Computed values

With rev-vdW-DF2, we obtain for the reaction MoF* → Mo* + F* on Mo(321) precovered with 5.4 F per nm² (1.11 nm² cell) (remark: this method missed its lab check on clean surfaces' barriers; the layer rearranges into a higher form than its reference, and a lower one may exist) a forward barrier E$_{a}$,fwd, referenced to the adsorbed reactant of 0.64 eV. With RPBE//rev-vdW-DF2, we obtain for the elementary step CH$_{3}$CH(CH$_{3}$)CH$_{2}$CH(CH$_{3}$)CH$_{3}$* + * → CH$_{3}$CH(CH$_{3}$)CH$_{2}$C(CH$_{3}$)CH$_{3}$* + H* on Ru(10$\bar{1}$1) (remark: the reactant is unbound in this method, so this means little) a forward barrier E$_{a}$,fwd, referenced to the adsorbed reactant of 1.07 eV.